Calculated properties

With HSE06 hybrid DFT, we obtain for a substitutional S atom (SSi) in diamond cubic Si [Fd-3m, cubic] (charge +1, spin 1/2, about Td symmetry, nucleus: Si with 3 Si at 2.34 Å and 1 S at 2.44 Å, with the most spin, mean of 4 alike) (remark: the isotropic part lacks core polarization) an isotropic hyperfine constant a(²⁹Si) of -25.4 MHz and an axial spin-dipolar term b of the ²⁹Si A-tensor (A∥ = a<sub>iso</sub> + 2b) of -11.9 MHz.

Calculations on O-site Cl (ClO) in C-type Y<sub>2</sub>O<sub>3</sub> (charge -1, spin 1, about C1 symmetry, nucleus: Y with 6 O at 2.23 to 2.37 Å, 3.53 Å from the atom with the most spin, mean of 2 alike) with HSE06 hybrid DFT (remark: hardly checked against measurements for such a metal; the orbital term is left out, and may be large; the isotropic part lacks core polarization) yield an A<sub>iso</sub>(⁸⁹Y) of -12.6 MHz and an anisotropic ⁸⁹Y hyperfine parameter b (A∥ = a + 2b) of -1.64 MHz.

With RPBE//r²SCAN+rVV10, we obtain for the reaction Ga* + 3 F* + 2 CH3SH(g) → Ga vacancy + GaF(SCH3)2(g) + 2 HF(g) at a top Ga atom (originally bonded to 5 F) on GaF<sub>3</sub>(01-12) at its fivefold site (2.01 nm² surface cell) (remark: r2SCAN+rVV10 missed its lab check on which materials etch) an overall reaction energy, normalized per atom removed of 1.94 eV.

Calculations on N on O's site near the interface of amorphous Al2O3 on β-Ga2O3(-201) (interface 1, 1.1 Å deep in β-Ga<sub>2</sub>O<sub>3</sub>) with HISS (remark: one site in one model; shallow levels aren't counted) yield a stable charge state at E<sub>F</sub> = VBM of β-Ga<sub>2</sub>O<sub>3</sub> of 1 e and a favored defect charge state with the Fermi level at E<sub>C</sub> of β-Ga<sub>2</sub>O<sub>3</sub> of -1 e.

With r²SCAN with HSE06 band edges, we obtain for C-site Rh (RhC) in Si<sub>2</sub>CN<sub>4</sub> [Aea2, orthorhombic] (μ_Rh − μ_Rh(elemental) = 0 eV, μ_C − μ_C(elemental) = 0 eV) (remark: the host itself is unstable; the chemical potentials are unsure; not converged with the cell's size; not checked against measurements) an energy of formation for net charge +1 with the electron chemical potential at the VBM of 3.66 eV, an energy of formation for net charge 0 with the electron chemical potential at the VBM of 5.52 eV, an energy of formation for net charge -1 with the electron chemical potential at the VBM of 8.33 eV, an energy of formation for net charge -2 with the electron chemical potential at the VBM of 12.23 eV and a midgap formation energy of 5.44 eV.

Calculations on migration of the Os interstitial in V<sub>2</sub>N [P-31m, trigonal] with r2SCAN meta-GGA yield a QTAIM (Bader) net atomic charge of Os at the saddle point of -0.83 e, an Os magnetic moment at the saddle point of 0 Bohr magnetons, a relaxation volume ΔV<sub>rel</sub> at the transition state of 16.5 Å³, a shortest Os–N separation in the transition-state geometry of 2.11 Å and a shortest Os–V separation in the transition-state geometry of 2.31 Å.

Calculations on a Si dangling bond (back-bonded to two Ge and one Si) near the HfO<sub>2</sub>/SiO<sub>2</sub>/Si<sub>0.75</sub>Ge<sub>0.25</sub>(001) interface with Si<sub>0.75</sub>Ge<sub>0.25</sub> strained to Si (0.6 Å into the Si0.75Ge0.25 from interface 4, the lower (001) face of Si0.75Ge0.25 against SiO2, total charge +1, reaction: Si-H → bare Si + H on a nearby anion) with r2SCAN meta-GGA (remark: one path at one site in one model; the products have a lower arrangement; the same calculation in HSE06 missed its lab check) yield a ΔE<sub>FS</sub> vs. neutral passivated site and a hole at the Si<sub>0.75</sub>Ge<sub>0.25</sub> valence band maximum of 1.86 eV.

Calculations on a top Cu atom (originally bonded to 3 Cl) carrying 2 THF on (110) CuCl surface (1.60 nm² surface cell) with r²SCAN+rVV10 (remark: a state may be metastable; the whole slab distorted, so it may not be the real surface) yield a Bader charge on Cu of 0.72 e, a net Bader charge of all ligands of 0.03 e, a Δz of the Cu atom (positive outward) of 1.30 Å, a shortest Cu-surface bond distance, d<sub>min</sub> of 2.23 Å and a number of remaining Cu–surface bonds of 2.